With r²SCAN, we obtain for a (001) slab of Nb2Ca4O9 in P2_1/c (top layer a half-occupied layer of O, then CaO, from the bulk band edges) an electron affinity of 3.0 eV.
With r2SCAN+rVV10, we obtain for a (201) slab of Zr2SeS3 in C2/m (top layer S, then S, Zr, S and Zr, from the bulk band edges) an electron affinity of 5.7 eV.
Calculations on a (100) slab of Cu2SrBaS2F2 in P4mm (top layer SrCuSF, then BaCuSF, from the bulk band edges) with r²SCAN yield an electron affinity of 1.6 eV.
Calculations on a (110) slab of cubic yttrium oxide fluoride in F-43m (top layer a half-occupied layer of YOF, then YOF, from the bulk band edges) with HSE06 yield an electron affinity of -0.5 eV.
Calculations on a (0001) slab of Ir3LaSi7 in R-3c (top layer a half-occupied layer of La, then 3 Si, from the bulk band edges) with HSE06 yield an electron affinity of 3.5 eV.
Calculations on a (001) slab of ZrHf3O8 in I-42m (top layer 2 O, then 2 Hf, from the bulk band edges) with HSE06 yield an electron affinity of 2.9 eV.
Calculations on a (110) slab of Ga2CoF9 in C2/m (top layer a half-occupied layer of F, then CoF, from the bulk band edges) with HSE06 yield an electron affinity of 7.2 eV.
Calculations on a (100) slab of Sn2Zn2AsP3 in C2 (top layer a half-occupied layer of P, then ZnSn, from the bulk band edges) with HSE06 yield an electron affinity of 4.1 eV.